First-principles data

DFT-r2SCAN run on AlTi [P4/mmm], L1_0 phase at a negative pressure of −2 GPa held constant, pulled along [001], all other stresses relaxed, stress and strain referred to the dilated cell (remark: not checked against measurements; approximate; only a few wavevectors were tested) finished: Cauchy stress at the first lattice instability (soft-phonon type) = 5.08 GPa, nominal tensile strain at the onset of instability = 4.0 %